Relaxed structures from a DFT study of Sn on Cd's site in CdTe (F-43m)

They can include metastable forms, forms that only their symmetry keeps from distorting, and reference structures, such as a clean host or a free molecule. Many lattices were held, and may come from another functional. Learned potentials proposed many of the starting structures, and made any amorphous part.

A supercell with the defect (107 Cd, 1 Sn and 108 Te atoms, charge +2), relaxed in r2SCAN:
216
Lattice="0 0 19.6721 0 19.6724 0 -19.6724 0 0" pbc="T T T"
Cd -6.573 0 0.001
Cd -9.836 3.279 0.012
Cd -3.328 3.365 0.05
Cd -13.1 6.558 0
Cd -6.584 6.578 0.02
Cd -9.839 9.842 0.001
Cd -16.394 9.851 0
Cd -3.3 9.863 0.021
Cd -13.108 13.112 0.002
Cd -6.564 13.118 0.003
Cd 0 13.115 0.013
Cd -16.372 16.367 0.021
Cd -9.834 16.387 0.003
Cd -3.279 16.378 0.001
Cd -13.089 19.651 0.021
Cd -16.344 3.192 0.05
Cd -0.087 6.608 0.052
Cd -19.585 19.622 0.051
Te -11.474 1.641 1.645
Te -4.899 1.632 1.622
Te -14.772 4.925 1.622
Te -8.197 4.915 1.644
Te -18.025 8.179 1.623
Te -11.476 8.196 1.638
Te -4.92 8.199 1.642
Te -14.755 11.474 1.639
Te -8.198 11.476 1.639
Te -1.637 11.476 1.645
Te -18.035 14.753 1.645
Te -11.474 14.752 1.639
Te -4.917 14.755 1.639
Te -14.751 18.029 1.643
Te -8.195 18.034 1.639
Te -1.646 18.05 1.623
Te -18.034 1.64 1.675
Te -1.637 4.915 1.675
Cd -3.279 0 3.294
Cd -13.12 3.28 3.274
Cd -6.553 3.277 3.273
Cd 0.001 3.278 3.329
Cd -16.394 6.558 3.295
Cd -9.839 6.56 3.284
Cd -3.3 6.579 3.305
Cd -13.113 9.838 3.28
Cd -6.565 9.843 3.285
Cd 0.002 9.832 3.274
Cd -16.391 13.112 3.285
Cd -9.836 13.115 3.282
Cd -3.281 13.117 3.285
Cd -13.107 16.386 3.286
Cd -6.559 16.392 3.281
Cd -0.001 16.398 3.275
Cd -16.372 19.651 3.306
Cd -9.834 19.67 3.285
Te -14.748 1.641 4.92
Te -8.192 1.642 4.913
Te -1.644 1.634 4.931
Te -18.028 4.922 4.931
Te -11.48 4.915 4.913
Te -4.923 4.915 4.919
Te -14.755 8.196 4.917
Te -8.198 8.197 4.919
Te -1.637 8.202 4.919
Te -18.036 11.471 4.914
Te -11.476 11.475 4.917
Te -4.918 11.476 4.919
Te -14.754 14.753 4.919
Te -8.196 14.754 4.917
Te -1.636 14.759 4.914
Te -18.035 18.027 4.92
Te -11.474 18.032 4.919
Te -4.917 18.034 4.918
Cd -6.564 -0.002 6.555
Cd -16.381 3.278 6.558
Cd -9.836 3.278 6.557
Cd -3.291 3.279 6.557
Cd -13.108 6.56 6.555
Cd -6.564 6.56 6.559
Cd 0 6.57 6.557
Cd -16.391 9.843 6.555
Cd -9.836 9.84 6.557
Cd -3.281 9.843 6.559
Cd -13.111 13.115 6.557
Cd -6.561 13.115 6.557
Cd 0.001 13.115 6.557
Cd -16.391 16.387 6.56
Cd -9.836 16.39 6.557
Cd -3.281 16.388 6.555
Cd -13.108 19.669 6.56
Cd 0 19.66 6.558
Te -18.028 1.635 8.186
Te -11.479 1.642 8.201
Te -4.923 1.642 8.196
Te -14.748 4.915 8.196
Te -8.193 4.916 8.201
Te -1.644 4.923 8.185
Te -18.035 8.202 8.196
Te -11.474 8.197 8.196
Te -4.918 8.196 8.197
Te -14.754 11.477 8.196
Te -8.196 11.475 8.197
Te -1.636 11.471 8.201
Te -18.036 14.758 8.202
Te -11.476 14.755 8.197
Te -4.917 14.753 8.195
Te -14.755 18.033 8.198
Te -8.197 18.033 8.195
Te -1.637 18.028 8.197
Cd -16.393 0 9.821
Cd -13.118 3.277 9.839
Cd -6.555 3.28 9.839
Cd 0 3.279 9.786
Cd -16.372 6.578 9.809
Cd -9.834 6.561 9.829
Cd -3.279 6.558 9.82
Cd -13.108 9.844 9.828
Cd -6.56 9.839 9.833
Cd -0.001 9.832 9.84
Cd -16.391 13.117 9.829
Cd -9.836 13.115 9.832
Cd -3.281 13.113 9.829
Cd -13.113 16.392 9.834
Cd -6.565 16.386 9.828
Cd 0.002 16.398 9.84
Cd -9.838 19.669 9.829
Cd -3.3 19.652 9.81
Te -1.638 1.641 11.442
Te -18.034 4.916 11.442
Te -14.77 1.631 11.492
Te -8.198 1.641 11.47
Te -11.474 4.916 11.47
Te -4.903 4.926 11.492
Te -14.752 8.199 11.473
Te -8.196 8.197 11.476
Te -1.647 8.18 11.492
Te -18.035 11.476 11.47
Te -11.474 11.477 11.476
Te -4.917 11.475 11.476
Te -14.754 14.755 11.476
Te -8.198 14.753 11.476
Te -1.637 14.753 11.47
Te -18.025 18.049 11.493
Te -11.476 18.033 11.476
Te -4.921 18.03 11.473
Cd -13.099 0 13.114
Cd -3.332 3.192 13.062
Cd -9.837 3.279 13.102
Cd -16.341 3.366 13.063
Cd -19.586 6.608 13.064
Cd -13.088 6.579 13.093
Cd -6.574 6.559 13.115
Cd -9.834 9.843 13.112
Cd -16.373 9.863 13.094
Cd -3.279 9.852 13.114
Cd -13.108 13.117 13.112
Cd -6.564 13.113 13.112
Cd 0 13.115 13.103
Cd -16.393 16.378 13.114
Cd -9.839 16.387 13.112
Cd -3.3 16.367 13.093
Cd -0.087 19.621 13.064
Cd -6.585 19.651 13.093
Te -8.209 4.922 14.749
Te -4.901 8.18 14.746
Te -1.644 11.487 14.75
Te -18.028 14.742 14.75
Te -14.771 18.05 14.747
Te -11.463 1.635 14.75
Te -4.953 1.64 14.756
Te -18.049 1.655 14.772
Te -14.719 4.916 14.756
Te -1.624 4.901 14.769
Te -18.035 8.231 14.756
Te -11.474 8.202 14.756
Te -14.749 11.476 14.757
Te -8.192 11.471 14.757
Te -11.48 14.758 14.757
Te -4.923 14.753 14.757
Te -8.198 18.027 14.757
Te -1.637 17.998 14.756
Cd -16.343 6.607 16.307
Cd -3.331 19.62 16.306
Cd -13.065 3.279 16.394
Cd -6.608 3.279 16.393
Sn -0.001 3.279 16.392
Cd -9.837 6.569 16.393
Cd -13.12 9.831 16.395
Cd -6.553 9.833 16.392
Cd 0 9.886 16.394
Cd -16.381 13.115 16.393
Cd -9.836 13.115 16.394
Cd -3.291 13.116 16.393
Cd 0 16.344 16.394
Cd -13.119 16.398 16.392
Cd -6.554 16.398 16.395
Cd -9.836 19.661 16.394
Cd -3.33 6.608 16.479
Cd -16.343 19.622 16.479
Te -14.72 1.64 18.032
Te -8.208 1.635 18.038
Te -1.62 1.654 18.015
Te -18.05 4.899 18.016
Te -11.463 4.922 18.038
Te -4.951 4.916 18.031
Te -14.772 8.178 18.04
Te -8.197 8.201 18.03
Te -1.637 8.23 18.031
Te -18.028 11.487 18.038
Te -11.48 11.47 18.03
Te -4.923 11.476 18.031
Te -1.643 14.742 18.038
Te -14.748 14.753 18.031
Te -8.192 14.759 18.03
Te -18.033 17.998 18.032
Te -11.474 18.028 18.031
Te -4.901 18.049 18.041
